Bi24PdSb7S48 in P1 by r²SCAN+rVV10 → bulk modulus 31 GPa
La4MgMo2O12 in P-1 by r²SCAN+U → density 6.66 g/cm³, energy above competing phases 21 meV/atom
(0001)-oriented Y2N surface in R-3m by r²SCAN+rVV10 → ionization energy 3.87 eV
Rb2SiSeS2 in C2/m by r²SCAN+rVV10 → formation energy -1.26 eV/atom
Ag3AsS4 (silver thioarsenate) in Pmn21, (230)-oriented surface by r²SCAN (remark: perhaps lowered by a distortion) → surface energy 0.23 J/m2
TmAgW2O8 in P2/c by an optimally tuned hybrid (PBE-based) (remark: 4f levels left out) → theoretical excess of the least direct gap over the band gap, by the optimally tuned hybrid 0.23 eV, tuned share of exact exchange at short range 40.4 %, spread of the Wannier function that it's tuned on 0.82 Å²
In2SiTe6 in C2/c by a search for surface states (r²SCAN+rVV10) (remark: may differ on a face or cut of like energy) → theoretical semilocal surface band gap 0.87 eV
(101)-oriented Ag2CdZn surface in P4/mmm by r²SCAN → work function 4.26 eV
(001)-oriented ThNi2Si2 surface in I4/mmm, nonmagnetic calculation by r²SCAN → surface energy 1.91 J/m2
HfTa3C2 in P-3m1 by LDA → bulk modulus 239 GPa
(0001)-oriented MoCo surface in R-3m by r²SCAN → adsorption energy of whole H2O in r2SCAN -0.90 eV
NdBi (neodymium bismuthide) in Fm-3m, (100)-oriented surface by r²SCAN+rVV10 → surface energy 0.68 J/m2